First-principles data

* Mn2Co4In5Ga (I4/mmm): DFT-r2SCAN (remark: doubtful) MnCo<sub>2</sub>Ga<sub>3</sub>–MnCo<sub>2</sub>In<sub>3</sub> mixing energy (P4/mmm endmembers as reference) 20.40 meV atom⁻¹